First-principles data

W substituting for Si at the coincidence interface of tetragonal WSi2(110) with Ti-terminated TiN(111), most stable site, one antisite atom per 0.71 nm², matched at 4:9 surface cells, rotated by 0.2°, TiN strained by 1.2% and 0.4% by r²SCAN (remark: an idealized interface, with no sites tried inside the TiN) → Voronoi polyhedron volume, W antisite 14.7 Å³